First-principles data

compound  symmetry  functional  nearest neighbours (Ni–O) [Å]  nearest neighbours (Pu–O) [Å]  nearest neighbours (La–O) [Å]
La<sub>2</sub>NiO<sub>8</sub>Pu  P-1  r²SCAN+U  1.79  1.86  2.35